Calculated properties

compound, symmetry, case, functional, remark, surface energy per unit area [J m-2]
Pt4CuSn, "C2/m, monoclinic", "(0 1 0) slab, 9.4 Å slab", r2SCAN+SOC, -, 1.92
BaPdGa, "P213, cubic", "(0 0 1) slab, 10.2 Å slab", HSE12, doubtful: it includes the strain energy of another functional's geometry, 0.70
VRuCoGa, F-43m, "(110) surface, 4.1 Å film", DFT-LDA, doubtful: it includes the strain energy of another functional's geometry, 2.29
SrAgCu, "P-6m2, hexagonal", "(11-20) slab, 6.7 Å slab", DFT-LDA, doubtful: it includes the strain energy of another functional's geometry, 1.08
NpSi, "Cmcm, orthorhombic", "(0 0 1) slab, 13.6 Å slab", r2SCAN meta-GGA, -, 1.43
ordered Ba0.75Sr0.25, "C2/m, monoclinic", "(1 0 0) slab, 6.1 Å slab", PET-MAD-S 1.6 (machine-learned potential), -, 0.30
PdZnIn4, "P4/mmm, tetragonal", "(1 0 1) slab, 3.7 Å slab", r2SCAN+SOC, doubtful: it includes the strain energy of another functional's geometry, 0.65
YAu, "Cmcm, orthorhombic", "(1 0 0) slab, 7.4 Å slab", r2SCAN+SOC, -, 1.27
WRhPt, "Imm2, orthorhombic", "(0 1 0) slab, 9.7 Å slab", DFT (PBEsol), -, 3.50
Mg5PdCu4, "P4/mmm, tetragonal", "(1 1 0) slab, 6.6 Å slab", DFT (PBEsol), -, 1.14
Hg2ZnTe3, "Cc, monoclinic", "(0 1 0) slab, 13.5 Å slab", PET-OMAD-S (machine-learned potential), -, 0.22
LiP, P21/c, "(010) surface, 12.3 Å film", DFT (PBEsol), -, 0.82
Ti2Pt3Zn2, "R-3m, rhombohedral", "(0001) slab, 13.2 Å slab", optPBE-vdW, -, 0.87
BaZrIr, "P4/nmm, tetragonal", "(1 0 0) slab, 11.7 Å slab", HSE06 hybrid DFT, doubtful: it includes the strain energy of another functional's geometry, 1.03
Ag3In, "P63/mmc, hexagonal", "(10-10) slab, 10.2 Å slab", SCAN+rVV10, doubtful: it includes the strain energy of another functional's geometry, 0.93
BaPdP, P-6m2, "(11-20) surface, 6.2 Å film", PET-MAD-S 1.6 (machine-learned potential), -, 0.88
Hf4NbC5, "I4/m, tetragonal", "(1 0 0) slab, 14.5 Å slab", mBEEF, doubtful: it includes the strain energy of another functional's geometry, 2.33
Ta2VFe3, "P63/mmc, hexagonal", "(10-10) slab, 12.6 Å slab", DFT (PBEsol), -, 3.36
Mg4Co, "C2/c, monoclinic", "(0 0 1) slab, 3.9 Å slab", r2SCAN meta-GGA, doubtful: it includes the strain energy of another functional's geometry, 0.94
tristrontium aluminate (Sr3Al2O6), "I4/mmm, tetragonal", "(1 0 1) slab, 3.7 Å slab", HSE06 hybrid DFT, -, 0.92
TiW2, "I4/mmm, tetragonal", "(1 0 1) slab, 11.9 Å slab", rev-vdW-DF2, doubtful: it includes the strain energy of another functional's geometry, 3.33
LaPtBN, P4/nmm, "(100) surface, 7.6 Å film", PET-OMAD-S (machine-learned potential), -, 1.35
BaBi5, Immm, "(100) surface, 5.1 Å film", r2SCAN+SOC, doubtful: it includes the strain energy of another functional's geometry, 0.18
ZrTaIr2, P4/mmm, "(110) surface, 8.4 Å film", HSE12s, doubtful: it includes the strain energy of another functional's geometry, 2.57